According to DFT (r2SCAN), a (100) slab of barium thioaluminate (BaAl<sub>2</sub>S<sub>4</sub>) (approximately 8 Å thick, indexed in the ordered unit cell, with Se on the outermost S sites) has a calculated bandgap energy of 3.66 eV.

According to DFT (PBEsol), the (001) surface plane of orthorhombic Mg<sub>5</sub>ZnGa<sub>6</sub> (#71) (6.3-Å-thick slab) has a WF of 3.83 eV.

At the rVV10 level, orthorhombic Ga<sub>2</sub>TeSe (#62) shows a G<sub>VRH</sub> of 14.52 GPa, a Hill Young's modulus E<sub>H</sub> of 36.88 GPa and a polycrystalline Poisson's ratio ν (Hill average) of 0.270.

According to MS-PBEl, the (100) surface plane of tetragonal Zr<sub>2</sub>WSi<sub>2</sub> (#127) (13.3-Å-thick slab) (remark: doubtful: it includes the strain energy of another functional's geometry) has an E<sub>surf</sub> of 2.57 J/m2.

At the hybrid DFT (HSE06) level, N substituting for O in anti-CdI2-type Ti2O (P-3m1) (1 in 9) shows a substitution energy E<sub>sub</sub> of 1.29 eV.

According to hybrid DFT (HSE06), Zr incorporated on the Y sublattice (next to 1 Bi, 2 P and 3 Te) in triclinic Y<sub>6</sub>BiP<sub>2</sub>Te<sub>3</sub> (#2) (1 of 18 replaced) has a DOS within ~0.4 eV of E<sub>F</sub> of 0.268 states/eV per atom.

At the SevenNet-0 (machine-learned potential) level, the (10-10) surface of Cs2SnHgBr6 (R-3) (9.2 Å film) (remark: doubtful: the cells may differ in a second way, such as a distortion that only some of them made, so their differences needn't come from the stated change) shows an E<sub>surf</sub> of 0.00 J/m2.

According to DFT (r2SCAN), the (100) surface plane of tetragonal K<sub>2</sub>MgSnTe<sub>4</sub> (#121) (4.3-Å-thick slab) has an E<sub>surf</sub> of 0.20 J/m2.

According to hybrid DFT (HSE06), Cd incorporated on the Al sublattice (12-fold site) in tetragonal CoAg<sub>2</sub>Al<sub>2</sub> (#107) (1 of 10 replaced) (remark: doubtful) has a total spin magnetic moment of the cell of 7.902 μB.

At the r2SCAN+SOC level, a neutral Li interstitial in Ba3Sc2O7 (I4/mmm) (60-atom cell) (remark: doubtful: a missing or small moment may come from starting with too little spin, or none) shows a DOS within ~0.4 eV of E<sub>F</sub> of 0.906 states/eV per atom.

According to MACE-MPA-0 (machine-learned potential), a neutral O interstitial in CaSiF6 (R-3) (32-atom cell, from the pure elements) has an E<sub>f</sub> of 2.12 eV.

According to DFT (PBEsol), orthorhombic Ba<sub>2</sub>AuCu (#38) has a DOS within ~0.2 eV of E<sub>F</sub> of 0.724 states/eV per atom, a mean magnitude of the group velocity on the Fermi surface of 4.233 10⁵ m/s, a G<sub>VRH</sub> of 12.63 GPa, a Hill Young's modulus E<sub>H</sub> of 32.72 GPa, a polycrystalline Poisson's ratio ν (Hill average) of 0.296 and a polycrystalline longitudinal sound velocity of 2.479 km s⁻¹.